Computed values

Crystal & Space group & Case & Functional & Remark & Result \\
\hline
Ta2WRe & Fm-3m & (211)-oriented surface & DFT-r2SCAN & - & electron work function 4.14 eV \\
Zr8NbSi7O32 & I-4 & - & PBE0 & - & calculated band gap Eg 2.54 eV \\
LaSeS & P21/c & La self-interstitial (La_i) & a hydrogen-like model (on r2SCAN's band mass) & a hydrogen-like estimate & donor ionization energy 0.01 eV; deepest defect level measured from the nearest band edge 0.01 eV \\
BaRhGe3 & I4mm & (100)-oriented surface & DFT-r2SCAN & - & specific surface energy 0.82 J/m² \\